Computed values

crystal	symmetry	case	functional	remark	result
dehydrated a-SiO2 surface carrying free OH groups (1.4 per nm²) alongside strained, exposed Si atoms	-	F atom (bonded to Hf; one of 3 alike) of intact adsorbed HfF4, at a coverage of 0.69/nm²	HSE06 ΔSCF on r2SCAN+rVV10 geometries	not checked against measurements; one small patch, and a learned potential made the glass; the surface is metastable, as it has a lower form; partly dissociated, with a bond stretched by over 18%; at best metastable, as a reacted form is lower	core-level F 1s binding-energy shift (relative to F bonded to Hf in gaseous HfF4) -1.73 eV
alpha-Al2O3	R-3c	F on O's site, charge -1, atom: F with 2 Al at 1.73 to 1.91 Å and 2 O at 2.23 to 2.26 Å, part of the defect	HSE06 ΔSCF on r2SCAN geometries	such values missed their lab check, which had only other elements	core-level F 1s binding-energy shift (relative to F on O's site at charge +1) -3.38 eV
amorphous HfO2 with 6.7 OH per nm²	-	F atom (bonded to Hf; accepting an H bond from O) of intact adsorbed HfF4, coverage 0.84 per nm²	HSE06 ΔSCF on r2SCAN+rVV10 geometries	not checked against measurements; one small patch, and a learned potential made the glass	core-level F 1s binding-energy shift (relative to F bonded to Hf in gaseous HfF4) -3.35 eV
Si(100)-(2×1) with two F atoms per dimer, one at each end	-	F atom (bonded to Si of the surface; one of 2 alike) of reacted XeF2 (split into Xe (with no bond to the surface) and 2 × F (on Si)), at a coverage of 0.85/nm²	r2SCAN ΔSCF on r2SCAN+rVV10 geometries	not checked against measurements; other products may be lower	core-level F 1s binding-energy shift (relative to F bonded to Xe in gaseous XeF2) 0.76 eV; initial-state part of the F 1s shift (relative to F bonded to Xe in gaseous XeF2) 1.69 eV; final-state (screening) part of the F 1s shift (relative to F bonded to Xe in gaseous XeF2) -0.93 eV
pristine RuAl(110)	-	F atom (bonded to Si; one of 2 alike) of intact adsorbed SiF2, at a coverage of 1.00/nm²	RPBE ΔSCF on r2SCAN+rVV10 geometries	not checked against measurements	core-level F 1s binding-energy shift (relative to F bonded to Si in gaseous SiF2, after adding the adsorbate-free surface's work function) -3.57 eV
clean Ir(111) surface	-	F atom (in FN; bonded to N) of reacted NF3 (split into FN (on Ir) and 2 × F (on Ir)), at a coverage of 0.98/nm²	PBEsol ΔSCF on r2SCAN+rVV10 geometries	not checked against measurements; other products may be lower	core-level F 1s binding-energy shift (relative to F bonded to N in gaseous NF3, after adding the adsorbate-free surface's work function) -4.99 eV
clean Ru(0001) surface	-	F atom (in F5W; bonded to W, and to Ru of the surface; F-W 1.97 Å, F-surface Ru 2.21 Å; one of 2 alike) of the adsorbed product of the step WF6 → WF5* + F*, at a coverage of 0.99/nm²	PBEsol ΔSCF on r2SCAN+rVV10 geometries	not checked against measurements; the product may have lower forms	core-level F 1s binding-energy shift (relative to F bonded to W in gaseous WF6, after adding the adsorbate-free surface's work function) -3.67 eV
bare amorphous InGaZnO4	-	F atom (bonded to Ga of the surface; F-surface Ga 1.76 Å) of reacted XeF2 (split into Xe (on Zn) and 2 × F (on Ga)), coverage 0.86 per nm²	r2SCAN ΔSCF on r2SCAN+rVV10 geometries	not checked against measurements; one small patch, and a learned potential made the glass; other products may be lower	core-level F 1s binding-energy shift (relative to F bonded to Xe in gaseous XeF2) -1.02 eV; initial-state part of the F 1s shift (relative to F bonded to Xe in gaseous XeF2) -0.27 eV; final-state (screening) part of the F 1s shift (relative to F bonded to Xe in gaseous XeF2) -0.75 eV
clean Mo(110) surface	-	F atom (bonded to 3 Mo of the surface; one of 6 alike) of reacted SF6 (split into S (on Mo) and 6 × F (on Mo)), at a coverage of 0.89/nm²	r2SCAN ΔSCF on r2SCAN+rVV10 geometries	not checked against measurements; other products may be lower	core-level F 1s binding-energy shift (relative to F bonded to S in gaseous SF6, after adding the adsorbate-free surface's work function) -5.58 eV; initial-state part of the F 1s shift (relative to F bonded to S in gaseous SF6, after adding the adsorbate-free surface's work function) -1.40 eV; final-state (screening) part of the F 1s shift (relative to F bonded to S in gaseous SF6, after adding the adsorbate-free surface's work function) -4.18 eV